First-principles data

crystal; symmetry; case; method; remark; specific surface energy [J/m2]
Co4RhTi5(110) surface; No. 123; 8.3 Å thick; BEEF-vdW; doubtful: it includes the strain energy of another functional's geometry; 1.87
SrCrNiP2; I-4m2; (100) surface, 11.4 Å film; GGA-PBEsol; -; 1.50
marrite (AgAsPbS3); -; (001) facet, 10.8 Å thick; vdW-DF-C09; doubtful: it includes the strain energy of another functional's geometry; 0.49
KNaRbSb(110) surface; No. 216; 5.8 Å thick; HISS; doubtful: it includes the strain energy of another functional's geometry; 0.17
NbSi6TaW(100) surface; No. 42; 6.9 Å thick; r²SCAN+D3(BJ)-ATM+SOC; doubtful: it includes the strain energy of another functional's geometry; 2.48
MoNi2(10-11) surface; No. 191; 10.2 Å thick; r²SCAN+rVV10; -; 3.16
SrGeF6 (strontium hexafluorogermanate); No. 225; (110) facet, 5.9 Å thick; r²SCAN; -; 0.52
Mo5Sc(010) surface; No. 65; 9.6 Å thick; GGA-PBEsol; -; 4.23
BiPd8Pt2(100) surface; No. 12; 6.9 Å thick; LDA; doubtful: it includes the strain energy of another functional's geometry; 2.57
Al2CaCu2(100) surface; No. 139; 8.3 Å thick; SevenNet-0 (machine-learned potential); -; 0.91
Mo3Ru5(11-20) surface; No. 187; 4.1 Å thick; GGA-PBEsol; -; 3.11
ordered K0.5Li0.5CuCl2(001) surface; No. 23; 4.0 Å thick; rev-vdW-DF2; doubtful: it includes the strain energy of another functional's geometry; 0.18
CuNbO3(010) surface; No. 2; 18.0 Å thick; GGA-PBEsol; -; 0.72
MgPd2; Pnma; (100) surface, 10.9 Å film; GGA-PBEsol; -; 1.62
ordered Cd0.2Hg0.4Zn0.4S(11-20) surface; No. 160; 6.0 Å thick; HSEsol+SOC; doubtful: it includes the strain energy of another functional's geometry; 0.38
CdZnS2; I-42d; (110) surface, 7.9 Å film; vdW-DF-cx; doubtful: it includes the strain energy of another functional's geometry; 0.65